delafossite AgCoO2 (space group R-3m)
functional: r2SCAN+U
volume: 10.9 Å³ per atom

orthorhombic LaNF₂ (space group #71)
functional: r2SCANh
volume: 21.1 Å³ per atom

rhombohedral Na₅Ca₂LaN₂ (space group #166), spin-orbit: if heavy
functional: phonons alone in r2SCAN, at 300 K
phonon-limited resistivity at 300 K in r2SCAN, with any correction for spin-orbit coupling: 6.77 μΩ cm
mean free path of electrons at 300 K in r2SCAN, with any correction for spin-orbit coupling: 31.7 nm

OsTc7N4 (space group P63/mmc)
functional: r2SCAN meta-GGA
reflectance at 58.4 nm by TDDFT: 31.8 %
reflectance at 30.4 nm by TDDFT: 0.45 %
depth of absorption at 58.4 nm by TDDFT: 4.3 nm
depth of absorption at 30.4 nm by TDDFT: 21.3 nm

Sr3WO6 (space group P21/c)
functional: r2SCAN meta-GGA
lattice thermal conductivity along a at 300 K by the Boltzmann equation in r2SCAN: 1.67 W/(m K)
lattice thermal conductivity along b at 300 K by the Boltzmann equation in r2SCAN: 1.64 W/(m K)
lattice thermal conductivity along c at 300 K by the Boltzmann equation in r2SCAN: 1.72 W/(m K)
free path beyond which half of the heat is carried at 300 K by the Boltzmann equation in r2SCAN: 12.9 nm
mean lattice thermal conductivity with one isotope of each element at 300 K by the Boltzmann equation in r2SCAN: 1.72 W/(m K)
share of the heat-carrying phonons' scattering that is by four-phonon collisions at 300 K by the Boltzmann equation in r2SCAN: 16.2 %

ZnCoSe2 (space group P-4m2)
functional: HSE06 hybrid DFT
computed least direct gap: 3.18 eV
computed band gap with spin-orbit coupling: 3.10 eV

YInS2 (space group R-3m), temperature: 600, bands: hse06, carriers: holes, doping: 19
functional: AMSET without the carriers' screening of phonons (r2SCAN's bands fitted to HSE06's, with spin-orbit coupling)
Seebeck coefficient with 10¹⁹ holes per cm³ at 600 K by AMSET: 256 μV/K
peak power factor with holes at 600 K by AMSET: 2.7 μW/(cm K²)
peak power factor with holes at 600 K by AMSET along the best axis: 4.7 μW/(cm K²)
ratio of the best axis's peak power factor with holes at 600 K by AMSET to the worst axis's at that doping: 2.9
peak figure of merit with holes at 600 K for an assumed lattice: 0.14

Sr3NdO4 (space group Pm-3m)
functional: r2SCAN meta-GGA
contrast of the reflectance between polarisations at 555 nm: 0 points

NaLaThRuAsO2Te (space group P4/nmm)
functional: isotropic Eliashberg theory in r2SCAN
superconducting temperature by isotropic Eliashberg theory: 2.3 K

antifluorite potassium oxide
functional: HSE06 hybrid DFT
computed least direct gap: 3.66 eV

hexagonal GeSi₇C₈ (space group #186)
functional: HSE06 hybrid DFT
volume: 10.5 Å³ per atom

orthorhombic Mo₄C₁₅O₄N₃Cl₈ (space group #38)
functional: r2SCAN+rVV10
volume: 13.9 Å³ per atom